{"formula": "YMnCo4", "sg": "F-43m", "xc": "DFT-HSE06", "density of states within about 0.4 eV of the Fermi level [states/eV per atom]": 0.374, "spin polarisation near the Fermi level [%]": -14.96, "largest spin moment on one atom [μB]": 4.172}
{"formula": "CuO", "sg": "#131", "case": "Bi incorporated on the Cu sublattice, 1 in 16", "xc": "DFT-HSE06", "density of states within about 0.4 eV of the Fermi level [states/eV per atom]": 0.361}
{"formula": "BaCaCuAl", "sg": "#160", "case": "neutral vacancy on the Al sublattice, 28-atom cell", "xc": "DFT-r2SCAN", "density of states within about 0.4 eV of the Fermi level [states/eV per atom]": 0.863}
{"formula": "MgZr₂Pt₂", "sg": "#127", "case": "neutral vacancy on the Pt sublattice, 30-atom cell", "xc": "r2SCAN+SOC", "density of states within about 0.4 eV of the Fermi level [states/eV per atom]": 0.667}
{"formula": "Fe₅Co", "sg": "#123", "xc": "DFT-r2SCAN", "density of states within about 0.4 eV of the Fermi level [states/eV per atom]": 0.510, "spin polarisation near the Fermi level [%]": -37.06, "largest spin moment on one atom [μB]": 2.764}
{"formula": "LaPtGe₃", "sg": "#10", "case": "Al incorporated on the Ge sublattice (site 2 of 3), 16.7% Al", "xc": "HISS", "density of states within about 0.4 eV of the Fermi level [states/eV per atom]": 0.279}
{"formula": "Ti₂C", "sg": "#141", "case": "P incorporated on the C sublattice, 1 in 8", "xc": "DFT-r2SCAN", "density of states within about 0.4 eV of the Fermi level [states/eV per atom]": 0.579}
{"formula": "TiVRu₄Ni₂", "sg": "#65", "xc": "r2SCAN+rVV10", "density of states within about 0.4 eV of the Fermi level [states/eV per atom]": 0.834, "energy of mixing from VRu2Ni and TiRu2Ni in the P4/mmm structure [meV/atom]": -3.066}
{"formula": "RuIrCu2Al8", "sg": "P422", "case": "neutral Ir vacancy, 48-atom cell", "xc": "DFT-HSE06", "density of states within about 0.4 eV of the Fermi level [states/eV per atom]": 0.334}
{"formula": "L10 NbIr", "case": "Hf incorporated on the Nb sublattice, 1 in 16", "xc": "DFT-PBEsol", "density of states within about 0.4 eV of the Fermi level [states/eV per atom]": 0.822}
{"formula": "MgSc₇Rh₂Ag₆", "sg": "#107", "xc": "DFT (LDA)", "density of states within about 0.4 eV of the Fermi level [states/eV per atom]": 0.805, "energy of mixing from Sc4RhAg3 and Mg4RhAg3 in the P4/mmm structure [meV/atom]": 3.734}
{"formula": "YScAgZn", "sg": "#216", "case": "Mg incorporated on the Zn sublattice, 1 in 8", "xc": "DFT-r2SCAN", "density of states within about 0.4 eV of the Fermi level [states/eV per atom]": 0.792}
{"formula": "SrCu₄Sn₂", "sg": "#140", "xc": "rev-vdW-DF2", "density of states within about 0.4 eV of the Fermi level [states/eV per atom]": 0.295}
{"formula": "NbCo₂Al₃", "sg": "#123", "case": "Zn incorporated on the Al sublattice (8-fold site), 1 in 12", "xc": "r2SCAN+rVV10", "density of states within about 0.4 eV of the Fermi level [states/eV per atom]": 0.448}
{"formula": "RuIn₂BiO₈", "sg": "#65", "xc": "r2SCAN+D3(BJ)", "remark": "doubtful: a missing or small moment may come from starting with too little spin, or none", "density of states within about 0.4 eV of the Fermi level [states/eV per atom]": 0.194, "spin polarisation near the Fermi level [%]": 60.64, "largest spin moment on one atom [μB]": 0.642}
{"formula": "Ta3Nb4N7", "sg": "I4/mmm", "xc": "r2SCAN+SOC", "density of states within about 0.4 eV of the Fermi level [states/eV per atom]": 0.415}